Simulation summary

Task: estimate the r2SCAN+rVV10 result for triclinic SnS (stannous sulfide) (space group P-1).
Answer: elastic constant (C11) 70.7 GPa, elastic constant (C12) -1.5 GPa, elastic constant (C13) 8.9 GPa, elastic constant (C22) 45.9 GPa, elastic constant (C23) 6.3 GPa and elastic constant (C33) 50.4 GPa

Task: estimate the DFT (r2SCAN) result for δ-diyttrium trisulfide.
Answer: elastic constant (C46) 0.0 GPa

Q: What does DFT (r2SCAN) give for tetragonal SrScPt2Ga (space group I-4m2)?
A: The elastic constant (C11) is 120 GPa, the elastic constant (C12) is 79.8 GPa, the elastic constant (C13) is 80.4 GPa, the elastic constant (C33) is 157 GPa, the elastic constant (C44) is 26.1 GPa and the elastic constant (C66) is 43.9 GPa.

Task: estimate the DFT (r2SCAN) result for tetragonal ScPt9Sn2 (space group P4/mmm).
Answer: elastic constant (C11) 301 GPa, elastic constant (C12) 182 GPa, elastic constant (C13) 180 GPa, elastic constant (C33) 297 GPa, elastic constant (C44) 85.5 GPa and elastic constant (C66) 94.8 GPa